r2SCAN meta-GGA run on Mg3Pt17Ga4 in P422 finished: heat of formation = -0.6 eV/atom
r²SCAN+rVV10 run on zinc beryllium selenide Zn3BeSe4 in No. 121 finished: bulk modulus B_0 = 71 GPa